Simulation summary

Crystal  Space group  Theory  Electron DOS mass mde [m0]  Effective conduction band density of states (300 K) [cm^-3]  CB1–CB2 separation [eV]  mh* [m0]  Density of states effective mass of holes [m0]  NV (300 K) [cm^-3]
RbPb₂LaCl₈  Pmmm, #47  r2SCAN+rVV10  0.55  1e+19  0.29  1.8  2.0  7.1e+19
Cs₂CaCdCl₆  Fm3̄m, #225  r2SCAN+rVV10  0.45  7.5e+18  1.75  2.4  9.0  6.8e+20
Ba₂GeAsN  P2₁/m, #11  r2SCAN+rVV10  0.70  1.5e+19  0.59  0.99  2.1  7.5e+19
C₆H₁₈N₄O₄  P2₁/c, #14  r2SCAN+rVV10  2.5  9.7e+19  0.00  13  11  9.2e+20